crystal  symmetry  case  theory  remark  isotropic ²⁷Al HFCC [MHz]  axial part b of the aluminum-27 hyperfine interaction (A∥ = A_iso + 2b) [MHz]
α-aluminium oxide  #167  C–O defect pair (C_Al–O_i), charge +2, spin 1/2, about C1 symmetry, nucleus: Al with 6 O at 1.82 to 2.00 Å, 1.92 Å from the atom with the most spin  DD-PBE0 on HSE06 geometries  the isotropic part lacks core polarization  -19.1  1.04
wurtzite AlN  P63mc  C on N's site, charge 0, spin 1/2, about Cs symmetry, nucleus: Al with 3 N at 1.87 to 1.92 Å and 1 C at 1.95 Å, 1.95 Å from the atom with the most spin, mean of 2 alike  DD-PBE0 on HSE06 geometries  the isotropic part lacks core polarization  -6.10  5.62